Simulation summary

PBE+D4 run on KZnP (space group P63/mmc), (0001)-plane biaxial strain: -1% (remark: without LO-TO splitting) finished: highest-frequency Γ mode without LO–TO splitting = 359 cm^-1